Simulation summary

Cu₃SiO₄ (P4/n) was studied in r²SCAN+U, where its volume equals 12.0 Å³ per atom. protoenstatite (magnesium metasilicate) was studied in r2SCAN, where its shear modulus equals 70 GPa and its Young's modulus equals 174 GPa. As measured, it has a shear modulus of 63 GPa (protoenstatite, 298 K, isotropic average). As measured, MgSiO3 (phase not stated) has a Young's modulus of 90 GPa (ceramic). Ga2GeSe (I-42d) was studied in AFQMC on the volume (with the RPA's size correction), where its bulk modulus by AFQMC equals 71.8 GPa, its volume by AFQMC equals 23.46 Å³ per atom and its correction by AFQMC to the volume equals -1.2 %. Within r2SCAN, MnFeCo₂ (P4/mmm) is found to have a magnetisation μ0M in r2SCAN of 2.30 T. Within r2SCAN, MnFeAs (P-62m) is found to have a magnetic moment of 0.00 μB per atom. KBaP (F-43m) was studied in r2SCAN, where its density equals 3.09 g/cm³, its energy above competing phases equals 15 meV/atom and its cohesive energy equals 2.97 eV/atom. Within AFQMC on cohesion (with the RPA's size correction), monoclinic wolframite scandium orthoniobate is found to have a cohesive energy by AFQMC of 7.03 eV per atom and a share of the cohesive energy that comes from correlation of 36 %. Within diffusion Monte Carlo on cohesion (with LDA's fixed nodes), rubidium hydroxide (RbOH) (P2₁/m) is found to have a cohesive energy by diffusion Monte Carlo of 3.39 eV per atom. Within r2SCAN, Y₃Zn₂Ga₉ (Immm) is found to have a calculated band gap of 0.00 eV. Within r2SCAN, Zr4IrGa (P4/mcc) is found to have a volume of 20.5 Å³ per atom. Zr5Ge4 (Pnma) was studied in r2SCAN, where its formation energy equals -0.92 eV per atom. Within r2SCAN, SbB₃O₆ (C2) is found to have a volume of 11.0 Å³ per atom.